Computed values

[r2SCAN-L] Pt2S3Se (Cm), sheet, 1 layer (remark: doubtful): ionization potential (IP) = 6.39 eV
[r2SCAN] TiPdZn2 (F-43m), (110) surface, 8.6 Å film: work function φ = 4.37 eV
[HISS] FeSbTe (Pnma) (remark: not the ground state; doubtful: it relaxed to a cell whose proportions differ from the given one's by over 8%): total magnetic moment per atom = 1.00 μB/atom
[PBEsol] Co-Cu-Al compound CoCu₃Al (I4mm), (110) surface, film thickness 3.8 Å: work function φ = 4.61 eV
[HSE12s] hafnium molybdenum carbide Hf₂Mo₂C₃ (C2/m), (001) surface, film thickness 15.6 Å (remark: doubtful: it includes the strain energy of another functional's geometry): surface energy γ = 2.45 J m⁻²
[mTASK] Ti-Bi compound TiBi₂ (Fddd): average DOS within approximately ±0.4 eV of the Fermi level = 0.445 states/eV per atom
[HSE06] Sc-Au-Al compound Sc₂AuAl₃ (P6₃/mmc), (101̄0) surface, film thickness 4.6 Å: average DOS within approximately ±0.2 eV of the Fermi level = 0.606 states/eV per atom
[OFR2] ordered BaIrSn₀.₅Si₀.₅ (P4mm), Sb substitutional on Sn (Sb_Sn), 1-in-4 replacement: average DOS within approximately ±0.4 eV of the Fermi level = 0.589 states/eV per atom
[r2SCAN] Sc-Zn-Ga compound Sc₃Zn₂Ga (P4/mmm), neutral H interstitial defect (Hᵢ), supercell of 24 atoms: greatest distance moved by any host atom = 0.225 Å
[HISS] V5Ru2 (C2/m): calculated bandgap energy = 0.00 eV
[r2SCAN-L] SnZnGe₂O₆ (R3): average DOS within approximately ±0.4 eV of the Fermi level = 0.123 states/eV per atom
[HSEsol] FeB-type zirconium monogermanide: calculated bandgap energy = 0.00 eV [expt.: band gap 0 eV (metallic, no gap)]
[PET-MAD-S 1.6 (machine-learned potential)] RuRh2 (P-3m1), (11-20) surface, 4.0 Å film: surface energy γ = 2.68 J m⁻²
[r2SCAN] silver copper fluoride AgCuF₃ (Pnma), (100) surface, film thickness 5.5 Å (remark: doubtful): ionization potential (IP) = 6.37 eV
[r2SCAN] Rh3Al2Pt22 (Fmm2), middle pair: average DOS within approximately ±0.4 eV of the Fermi level = 1.102 states/eV per atom, binding energy Eb of the defect pair (negative for attraction) = 0.038 eV
[HSE06] Mg-Cr-Pd compound MgCrPd₆ (P4/mmm): average DOS within approximately ±0.4 eV of the Fermi level = 0.568 states/eV per atom, spin polarization near the Fermi level = -22.44 %, largest single-site spin moment (m_max) = 3.741 μB
[AM05] lead titanium oxide PbTi₃O₇ (P2₁/m): calculated widest gap in the density of states around EF = 2.021 eV, calculated energy of the lowest unoccupied state relative to the highest occupied state = 2.021 eV
[PET-OMat-S (machine-learned potential)] CoPdSn2 (P-3m1), (10-10) surface, 6.8 Å film: surface energy γ = 0.94 J m⁻²
[r2SCAN] Mg-In-Bi compound Mg₁₂In₃Bi (P4/mmm), Cu substitutional on Mg (Cu_Mg) (site 1 of 5), 1-in-24 replacement: lattice constant a = 4.480 Å, lattice parameter c = 17.69 Å, mean distance between the dopant and its 12 nearest neighbours = 3.043 Å, ΔV/V (per-atom volumes) = -1.833 %
[HSE06] cesium silver niobium sulfide Cs₂AgNbS₄ (Fddd): formation enthalpy = -1.18 eV atom⁻¹
[HSE06] thallium tin gallium fluoride TlSnGaF₆ (P3): calculated widest gap in the density of states around EF = 5.451 eV, calculated energy of the lowest unoccupied state relative to the highest occupied state = 5.451 eV
[PBEsol] KSnH (P21/m) (remark: doubtful): directionally averaged hole effective mass (harmonic mean) = 0.393 mₑ
[SCAN+rVV10] palladium telluride Pd₂Te, (001)-oriented slab, thickness: approx. 12 Å: work function φ = 4.48 eV
[HSE06] magnesium cadmium zinc telluride Mg₂CdZn₃Te₆ (P1): calculated widest gap in the density of states around EF = 2.316 eV, calculated energy of the lowest unoccupied state relative to the highest occupied state = 2.316 eV